At the HSE06 on r2SCAN geometries level, Cl_i at the undissociated 60° dislocation core in cubic elemental silicon (Si) (space group Fd$\bar{3}$m) (Burgers vector 1/2⟨110⟩, line along ⟨110⟩, glide plane (111), core structure: glide set, with a 5/7 ring and its core atoms paired along the line, one defect per 15.4 Å of line) (remark: the same calculation in r2SCAN missed its lab check) shows a defect–dislocation interaction energy, attraction counted as positive, Fermi energy 0.23 eV above the valence band edge of 2.45 eV and a defect–dislocation interaction energy, attraction counted as positive, Fermi energy 0.73 eV above the valence band edge of 2.45 eV.
At the r²SCAN level, In_P at the In core of the 90° Shockley partial dislocation in cubic indium(III) phosphide (InP) (space group F$\bar{4}$3m) (Burgers vector 1/6⟨112⟩, line along ⟨110⟩, glide plane (111), core structure: glide set, with the double-period reconstruction, one defect per 16.7 Å of line) (remark: this method missed its lab check in Si) shows a defect–dislocation binding energy for q = 0, positive for attraction of 1.87 eV and a defect–dislocation binding energy for q = +1, positive for attraction of 1.98 eV.